Computed values

Within r2SCAN+rVV10, Ag2 Bi1 Ge1 O5 (No. 2) is found to have a formation energy per atom of -1.0 eV/atom.
Mg1 Te3 Zr1 (No. 11) was studied in r2SCAN+rVV10, where its formation energy per atom equals -1.0 eV/atom.
Ag3 Al2 La3 (No. 25) was studied in DFT-r2SCAN, where its formation energy per atom equals -0.4 eV/atom.
S5 Sb2 Si1 (No. 15) was studied in r2SCAN+rVV10, where its formation energy per atom equals -0.5 eV/atom.
Hf1 O6 Sn2 Zr1 (No. 160) was studied in r2SCAN+rVV10, where its formation energy per atom equals -2.7 eV/atom.
Cr1 Hf1 Sn2 (No. 55) was studied in DFT-r2SCAN, where its formation energy per atom equals -0.1 eV/atom.
Within DFT-r2SCAN, Sc6Ge (P63/m) is found to have a formation energy per atom of -0.2 eV/atom.
Within DFT-r2SCAN, N4 Nb3 (No. 227) is found to have a formation energy per atom of -1.1 eV/atom.
Nb4BiSe (P4mm) was studied in DFT-r2SCAN, where its formation energy per atom equals -0.3 eV/atom.
Bi2 Cu1 O6 Y1 (No. 10) (no spin) was studied in r2SCAN+rVV10, where its formation energy per atom equals -1.8 eV/atom.
Within r2SCAN+rVV10, B2 F2 O3 Sr1 (No. 157) (no spin) is found to have a formation energy per atom of -3.2 eV/atom.
Fe4 In5 Mn1 O15 (No. 63) was studied in r2SCAN+U+rVV10, where its formation energy per atom equals -1.9 eV/atom.
Hf2 N2 O1 (No. 36) was studied in DFT-HSE06, where its formation energy per atom equals -2.1 eV/atom.
Within DFT-r2SCAN, Co3 Cu5 (No. 129) is found to have a formation energy per atom of 0.0 eV/atom.
Within r2SCAN+U, Fe7 O12 Zn2 (No. 8) is found to have a formation energy per atom of -1.7 eV/atom.
Within r2SCAN+rVV10, Cu13 Ni2 S20 Ta4 W1 (No. 111) is found to have a formation energy per atom of -0.7 eV/atom.